| Compound | Symmetry | Functional | Calculated electronic band gap [eV] | measured |
|---|---|---|---|---|
| LaAgPt2Tl2 | Cccm | mBEEF | 0.00 | - |
| NiAs-type AuSn | - | HISS | 0.00 | band gap 0 eV (B8_1, a metal, no gap) |
| Mg2Zn3STe4 | R3m | HSEsol | 1.49 | - |
| half-Heusler TiIrAs | - | HSE06 hybrid DFT | 1.56 | - |